First-principles data

[DFT (r2SCAN)] YZr2As3 (Immm): ratio of absorption cross-section to particle volume for a small sphere suspended in water at wavelengths of 400 to 700 nm = 13 μm²/μm³, ratio of absorption cross-section to particle volume for a small sphere suspended in water at wavelengths of 700 to 1350 nm = 13 μm²/μm³
[DFT (r2SCAN)] CrNiSi (P-62m): mean Bader charge on chromium atoms = 0.83 e, mean Bader charge on nickel atoms = -0.60 e, mean Bader charge on silicon atoms = -0.23 e
[DFT (r2SCAN)] Hf4RhAu (P4/mmm): Hf 5d partial density of states at the Fermi level per eV per Hf atom = 0.43, Rh 4d partial density of states at the Fermi level per eV per Rh atom = 0.61, Au 5d partial density of states at the Fermi level per eV per Au atom = 0.072
[DFT (r2SCAN)] AgBiCr4O14 (I4): effective hole mass along the crystallographic c axis = 40 m0
[DFT (r2SCAN)] TiV3Al2C2 (P3m1): Ti 3d partial density of states at the Fermi level per eV per Ti atom = 0.74, V 3d partial density of states at the Fermi level per eV per V atom = 0.96, Al 3p partial density of states at the Fermi level per eV per Al atom = 0.12, C 2p partial density of states at the Fermi level per eV per C atom = 0.049
[r2SCAN+U] Na5W14O44 (P-1): net spin moment = 0.02 μ_B/atom
[DFT (r2SCAN)] La2Ga2Si (C2/m): CIELAB lightness L* = 75, a* = 0.00, CIELAB yellow-blue coordinate b* = 3, CIELAB chroma = 3
[DFT (r2SCAN)] Ba4Bi3InO12 (Im-3m): compression modulus = 124 GPa
[DFT (r2SCAN)] Tl4AgZn3F12 (Im-3m): n-type DOS effective mass = 9.6 m0, effective DOS Nc (T = 300 K) = 7.4e+20 per cm³, energy of the next same-spin conduction band above the lowest conduction band = 3.57 eV, valence-band hole effective mass = 1.5 m0, effective hole mass for density of states calculations = 1.4 m0, valence band effective density of states Nv at room temperature = 4.3e+19 per cm³
[DFT (r2SCAN)] Y2SnF8 (C2/m), 119Sn Mössbauer parameters: isomer shift (IS) at the Sn site relative to CaSnO3 or SnO2 = 4.74 mm/s, tin quadrupole splitting Δ = -0.40 mm/s, electric field gradient (EFG) Vzz at tin nuclei = 4.72 ×10²¹ V/m², ηQ(Sn) = 0.42
[DFT (r2SCAN)] LaAg (Cmcm) (remark: metallic, and in good metals electrons carry most of the heat): PBEsol Wiedemann-Franz electronic thermal conductivity κel at room temperature = 7.6 W/(m·K), B/G = 5.43, vl = 2.96 km s⁻¹, vt = 1.14 km s⁻¹, mean sound speed = 1.29 km s⁻¹, Debye temperature TD = 125 K, minimum lattice thermal conductivity = 0.31 W/(m·K); vs lab value: LaAg (cubic, Pm-3m): Debye temperature 125 K (calorimetric)
[r2SCAN + spin-orbit coupling] BaV2O6 (C2/m): spin-splitting energy ΔE (VB) = 0.00 meV, spin-splitting coefficient αVB = 0.00 eV Å, CB spin splitting = 0.00 meV, spin-splitting coefficient α for conduction electrons = 0.00 eV Å
[DFT (r2SCAN)] BaZnTi2O6 (C2/c): magnitude of CQ(Zn) = 11.9 MHz, highest-frequency Zn NQR line = 3.17 MHz, electric field gradient (EFG) Vzz at titanium nuclei = -2.20 ×10²¹ V/m², ηQ(Ti) = 0.72, magnitude of CQ(Ti) = 13.2 MHz, highest-frequency Ti NQR line = 2.66 MHz
[r2SCAN+rVV10] Sc2Te3 (P-1): E_form = -1.44 eV/atom
[r2SCAN+rVV10] AgCd2GaTe4 (I-42m): me* (∥ ab) = 0.099 m0, me*[001] = 0.096 m0
[DFT (r2SCAN)] Nb3Ir4Ga (P4/mmm): ε2^inter(3 eV) = 24, ε2^inter(5 eV) = 14
[DFT (r2SCAN)] YSc2AlO (P4/mmm): ε2^inter(3 eV) = 9.6, ε2^inter(5 eV) = 5.6
[GW (G0W0@r2SCAN)] RuSbAs (Pmn2_1): calculated electronic band gap = 0.64 eV
[DFT (r2SCAN)] Ba2AuScO4 (P4/mmm): n-type DOS effective mass = 2.3 m0, effective DOS Nc (T = 300 K) = 9e+19 per cm³, energy separation to the next conduction band = 1.75 eV, valence-band hole effective mass = 1.8 m0, effective hole mass for density of states calculations = 3.3 m0, valence band effective density of states Nv at room temperature = 1.5e+20 per cm³
[hybrid DFT (HSE06)] AlAm3O5 (I4/mcm): calculated electronic band gap = 0.00 eV
[r2SCAN + spin-orbit coupling] CsRbPbF6 (P312): spin-splitting energy ΔE (VB) = 34 meV, CB spin splitting = 0.00 meV
[DFT (r2SCAN)] BaSrZr2O6 (Cmmm): effective mass of electrons = 0.55 m0
[DFT (r2SCAN)] CrPdAu6 (P4/mmm): logarithmic derivative of the magnetic moment with respect to volume = 0.30, B = 149 GPa
[r2SCAN+rVV10 shifted to the HSE06 gap] CaSeBr (C2/m): refractive index along the b axis at 589 nm = 2.09, RI at 589 nm (3° from the c axis) = 2.11, refractive index at 589 nm nearly normal to the bc plane = 2.50